DFT results

- LaYO3 (11-20) surface (P3m1), 7.6 Å film: PBE0@PBE calculated Eg^dir 5.285 eV
- InBPSb (R3m), neutral In vacancy, 28-atom cell, from the pure elements: r2SCAN defect formation energy 2.62 eV
- AlBN2 (11-20) surface (P3m1), 4.3 Å film: r2SCAN ionisation energy 5.11 eV
- chalcopyrite CuGaSe2 (110) surface, 7.9 Å film: PBE+D3(BJ) ionisation energy 5.05 eV
- MgSn3O4 (I4mm): LDA calculated VBM–CBM gap 1.36 eV
- CsAsF6 (11-20) surface (R-3), 3.7 Å film: PBEsol E_vac − E_CBM 3.87 eV
- Hf2ZrSe6 (R-3), neutral Hf monovacancy (V_Hf), 36-atom cell, from the pure elements: PBE+D3(BJ) defect formation energy 6.99 eV
- VGe3 (Pm-3n): SCAN density of states N(E) averaged over approximately EF ± 0.4 eV 0.472 states/eV per atom, DOS spin polarization near EF -8.22 %, largest atomic spin magnetic moment 1.818 Bohr magnetons